DFT results

PBEsol predicts that Mg<sub>2</sub>SSe [P3m1, no. 156] has a lowest optical phonon at the zone centre (negative if imaginary) of 69.49 cm⁻¹.
PBEsol predicts that MnCo<sub>4</sub>Ni<sub>3</sub> [P-4m2, no. 115] has a lattice constant a of 3.506 Å, a lattice constant c of 6.904 Å, a density of 9.135 g/cm³, a mean distance to the nearest neighbour of 2.433 Å, a shortest distance from Mn to its first shell of neighbours of 2.479 Å and a longest distance from Mn to its first shell of neighbours of 2.515 Å.
PBE predicts that L12 AuCu3 [Pm-3m] (+0.8% biaxial strain in the (001) plane) has a density of states within about 0.2 eV of the Fermi level of 0.296 states/eV per atom, an energy relative to the unstrained cell of 0.536 meV/atom and a mean in-plane stress, positive in tension of 0.836 GPa.
PBEsol gives GeHf<sub>3</sub>O<sub>8</sub> [P2/m, no. 10] a volume of 11.8 Å³ per atom.
r2SCAN predicts that PdPt<sub>3</sub>O<sub>3</sub>Te [Pm, no. 6] (remark: doubtful) has a density of states within about 0.2 eV of the Fermi level of 0.173 states/eV per atom.
rev-vdW-DF2 gives Ga<sub>3</sub>B<sub>3</sub>N<sub>5</sub>P [P-6m2, no. 187] (on the lattice of Al3B3N5P) (remark: doubtful: the gap is so narrow that the bands may be crossed or inverted) a calculated band gap of 0.14 eV.
PBEsol gives Gd<sub>2</sub>Au<sub>2</sub>GaP [P-6m2, no. 187] (at 2 GPa) a magnetic moment of 2.37 μB per atom.
PBE predicts that KBiTe<sub>2</sub> [R-3m, no. 166] (-0.8% biaxial strain in the (0001) plane) has a lattice constant a of 4.560 Å, a lattice constant c of 25.12 Å, a density of 5.543 g/cm³, a mean distance to the nearest neighbour of 3.275 Å, a shortest distance from Bi to its first shell of neighbours of 3.177 Å and a longest distance from Bi to its first shell of neighbours of 3.177 Å.